According to GGA-PBEsol, Ga substituting for Sn (site 2 of 3) in La2Ni3IrSn4 in C222 (1 in 12) has an energy of substitution of 0.1 eV.

At the PBEsol+D3(BJ) level, Te substituting for Cl (site 1 of 3) in CsAlCl4 in Pnma (1 in 32) (remark: doubtful: it includes the strain energy of another functional's geometry) shows an energy of substitution of 3.9 eV.

According to r2SCAN+rVV10, a N atom occupying a Te lattice site in Cu₂AlTeSe₂ in Cm, no. 8 (substitution level 1/6) (remark: doubtful: it includes the strain energy of another functional's geometry) has an energy of substitution of 1.0 eV.

According to optB88-vdW, a Sn atom occupying a Sb lattice site (site 1 of 3) in Ga₇As₄Sb₃ in P1, no. 1 (substitution level 1/6) (remark: doubtful: it includes the strain energy of another functional's geometry) has an energy of substitution of 0.6 eV.

At the PET-OMat-S (machine-learned potential) level, Hf substituting for Sc (6-fold site) in Sc8C3NS3 in R-3m (1 in 16) shows an energy of substitution of -0.2 eV.

At the LDA level, an Ir atom occupying a Pt lattice site (site 1 of 3) in BaPt₂P₃ in P2₁/c, no. 14 (substitution level 1/8) (remark: doubtful: it includes the strain energy of another functional's geometry) shows an energy of substitution of 0.9 eV.

According to r²SCAN, an In atom occupying an Au lattice site (12-fold site) in MgAu₅Al in P4/mmm, no. 123 (substitution level 1/20) has an energy of substitution of 0.2 eV.

At the LDA level, an I atom occupying a Te lattice site (site 3 of 6) in CdZn₃STe₃ in Pm, no. 6 (substitution level 1/12) shows an energy of substitution of 0.6 eV.

According to GGA-PBEsol, a Hg atom occupying a Ga lattice site in Sc₂Ag₃Ga₂ in C2/m, no. 12 (substitution level 1/8) has an energy of substitution of 0.7 eV.

At the r2SCAN-L level, a Te atom occupying a Cl lattice site in teepleite (Na₂H₄BO₄Cl) (substitution level 1/4) (remark: doubtful: it includes the strain energy of another functional's geometry) shows an energy of substitution of 4.2 eV.

According to HSE06+D3(BJ), a S atom occupying a Se lattice site (site 3 of 3) in WSe₆ICl₆ in P1̄, no. 2 (substitution level 1/12) has an energy of substitution of -0.1 eV.

At the HSE level, Sb substituting for W in WP2 in C2/m (1 in 12) (remark: doubtful: it includes the strain energy of another functional's geometry) shows an energy of substitution of 5.1 eV.

According to r2SCAN+D4, a Bi atom occupying a Te lattice site in K₃TeH in Pm3̄m, no. 221 (substitution level 1/8) has an energy of substitution of 2.9 eV.

At the GGA-PBEsol level, a Li atom occupying an Al lattice site in AlN (aluminum nitride) in Fm3̄m, no. 225 (substitution level 1/27) shows an energy of substitution of 3.9 eV.

According to SCAN, a Cu atom occupying a Si lattice site in tetragonal silicon disulfide (substitution level 1/8) (remark: doubtful: it includes the strain energy of another functional's geometry) has an energy of substitution of 4.2 eV.

At the HSE level, a C atom occupying a N lattice site (next to 3 Mo and 3 Ru) in Mo₂CrRuN₄ in P3̄m1, no. 164 (substitution level 1/16) (remark: doubtful) shows an energy of substitution of -4.6 eV.

At the r²SCAN level, an Au atom occupying an Ag lattice site (site 1 of 2) in Ag₃PSe₄ in I4̄2m, no. 121 (substitution level 1/12) shows an energy of substitution of 0.6 eV.

According to GGA-PBEsol, a Sb atom occupying a W lattice site in MnWN₂ in P6₃/mmc, no. 194 (substitution level 1/8) (remark: doubtful) has an energy of substitution of 5.8 eV.

According to optB88-vdW, a Te atom occupying a S lattice site (site 3 of 3) in Ta₂WS₅Se in Cm, no. 8 (substitution level 1/20) (remark: doubtful: it includes the strain energy of another functional's geometry) has an energy of substitution of 1.7 eV.

At the GGA-PBEsol level, Cu substituting for Rh in V7Rh in Im-3m (1 in 4) shows an energy of substitution of 1.8 eV.

According to r²SCAN, Zn substituting for Ga (site 1 of 3) in Ca3Ga5 in P21/m (1 in 20) has an energy of substitution of 0.6 eV.

According to SOGGA, a Ta substitutional (14-fold site) in δ-chromium (substitution level 1/32) (remark: doubtful: it includes the strain energy of another functional's geometry) has an energy of substitution of 0.6 eV.

According to HSE, a Zn atom occupying an Au lattice site (next to 6 Ag and 6 Au) in Au₇Ag₂ in P3̄1m, no. 162 (substitution level 1/21) (remark: doubtful) has an energy of substitution of -0.2 eV.

At the BLYP level, a Mn atom occupying a Cu lattice site in MgCu₄Bi in F4̄3m, no. 216 (substitution level 1/16) (remark: doubtful: it includes the strain energy of another functional's geometry) shows an energy of substitution of 0.4 eV.

At the r²SCAN level, a Cl atom occupying a Se lattice site (site 2 of 2) in NaCrSe₂ in R3m, no. 160 (substitution level 1/14) shows an energy of substitution of -0.2 eV.

At the r²SCAN level, Hg substituting for Zn (next to 2 Ge and 1 Zn) in La2Zn3Ge in Pmm2 (1 in 12) shows an energy of substitution of 0.0 eV.

At the GGA-PBEsol level, a Sb atom occupying a Ta lattice site (12-fold site) in Ta₃B₂ in P4/mbm, no. 127 (substitution level 1/18) shows an energy of substitution of 2.9 eV.

At the MACE-MPA-0 (machine-learned potential) level, Li substituting for Au in Pd2NiAu in P4/mmm (1 in 8) shows an energy of substitution of -1.0 eV.

According to SCAN+rVV10, a Na atom occupying a Ta lattice site (site 1 of 2) in 6R-tantalum diselenide (substitution level 1/8) (remark: doubtful: it includes the strain energy of another functional's geometry) has an energy of substitution of 1.6 eV.

At the r²SCAN level, a Cl atom occupying an O lattice site (next to 6 Cd) in Cd₄HgO₅ in C2/m, no. 12 (substitution level 1/15) shows an energy of substitution of 1.1 eV.

According to GGA-PBEsol, a P atom occupying a B lattice site in Rh₆BSn₄ in P6₃/mmc, no. 194 (substitution level 1/4) has an energy of substitution of 0.3 eV.

At the GGA-PBEsol level, a Mn atom occupying a Ti lattice site in NiAs-type titanium monoselenide (substitution level 1/18) (remark: doubtful: it relaxed to a cell whose proportions differ from the given one's by over 8%) shows an energy of substitution of 2.1 eV.